Sr2NiH6 (I4/mmm) was studied in r²SCAN, where its density equals 3.90 g/cm³ and its energy of cohesion equals 3.00 eV atom⁻¹. Within r²SCAN, Ba(OH)F (Imm2) is found to have a high-frequency dielectric constant of 2.53. rhombohedral MoTlLiO₄ (R3) was studied in HSE06, on the structure from r2SCAN, of the electrons alone, where its HSE06 refractive index equals 1.768 and its birefringence at the HSE06 level equals 0.028. Within r2SCAN+rVV10, CsAsCl6 (P1) is found to have an ω_max(Γ) without LO-TO splitting of 378 1/cm, a Raman efficiency of the most intense line between 120 and 400 cm⁻¹ of 642.3 10⁻⁹ per cm and steradian, a differential Raman cross-section per unit volume summed over all non-LO lines between 120 and 400 cm⁻¹ of 2082.3 10⁻⁹ per cm and steradian and an area of the dominant Raman band in the 120–400 cm⁻¹ window normalised to the whole-spectrum area of 16 %. Sn(SCN)2 (P-1) was studied in r²SCAN, where its high-frequency dielectric constant equals 4.59. Within r²SCAN, the (11-21) surface of BeTe (P63mc) (remark: may be polar) is found to have a surface energy of 0.58 J/m². Tl2Cu2Se3 (I4/mmm) was studied in GGA-PBEsol, where its logarithmic average phonon frequency ω_log equals 7.6 meV, its London penetration depth λ_L in the clean limit equals 68 nm, its intrinsic coherence length ξ_0 equals 361 nm, its relative spread of the superconducting gap Δ_k across the Fermi surface equals 77 % and its λ⟨ω²⟩ equals 70 meV². Within r2SCAN, for the best-conducting or the mean polarisation, tetragonal Sn₂InSr (P4/mmm) is found to have a lowest plasmon energy for the electric field along the most conductive direction or averaged over directions of 12.43 eV. NaNbSe2 (P63/mmc) was studied in DD-r2SCANH with spin-orbit coupling, where its DD-r²SCANH E_g(min. direct) − E_g(fundamental) equals 0.49 eV. monoclinic AgSb₂Se₃Cl (C2/m) was studied in r2SCAN, of the electrons alone, at long wavelengths, where its optical birefringence equals 1.076 and its RI equals 3.328. tetragonal Re₂SrO₈ (P4/nnc) (gap: own, wavelength: 589, thickness: 500) was studied in r²SCAN, where its theoretical energy of the absorption threshold above the fundamental gap equals 0.15 eV, its theoretical Kane energy at the minimum direct band gap equals 0.19 eV, its refractive index at 589 nm equals 1.89 and its Δn(589 nm) equals 0.006. MgPt5As (P4/mmm) was studied in time-dependent LDA, where its main EELS peak energy (TDDFT) equals 26.9 eV.